DFT results

Within r²SCAN+rVV10, a surface O atom (bonded to H and 2 Al, and to Ru of the adsorbate; donating 2 H bonds to O; 0.1 Å above the adsorbate-free surface's top heavy atom) beside the adsorbed product of the step Ru(chd)(CO)3 → Ru(chd)(CO)2* + CO (chd = 1,3-cyclohexadiene) on hydroxylated α-Al2O3(0001) surface with 15.3 bridging OH groups per nm² (surface coverage 0.73 nm⁻²) (remark: the product may have lower forms) is found to have a bond distance R(O–H) of 0.98 Å, a shortest O-Al bond distance of 1.87 Å, a maximum bond distance r_max(O–Al) of 2.05 Å, a d(O–Ru_ads) of 2.38 Å and a minimum d(H···A) for hydrogen bonds donated to O of 2.05 Å.
Within r²SCAN+rVV10, a surface O atom (bonded to 2 H and Hf; donating 2 H bonds to O; 0.1 Å above the adsorbate-free surface's top heavy atom) beside reacted acetylacetone (enol) (split into C5H7O2 (on Hf) and H (on O)) on hydroxylated monoclinic HfO2(-111), with 2.3 terminal OH and 2.3 bridging OH per nm² (coverage 0.76 per nm²) (remark: other products may be lower) is found to have a bond distance R(O–H) of 0.99 Å, a bond distance R(O–Hf) of 2.27 Å and a minimum d(H···A) for hydrogen bonds donated to O of 1.72 Å.
A surface O atom (bonded to H and Si, and to Hf of the adsorbate; 0.2 Å below the adsorbate-free surface's top heavy atom) beside intact adsorbed HfF4 on dried non-crystalline SiO2 with strained, surface-exposed Si and free OH at an areal density of 1.4 nm⁻² (surface coverage 0.69 nm⁻²) was studied in r²SCAN+rVV10 (remark: one small patch, and a learned potential made the glass; the surface is metastable, as it has a lower form; partly dissociated, with a bond stretched by over 18%; at best metastable, as a reacted form is lower), where its bond distance R(O–H) equals 0.96 Å, its bond distance R(O–Si) equals 1.68 Å and its d(O–Hf_ads) equals 2.40 Å.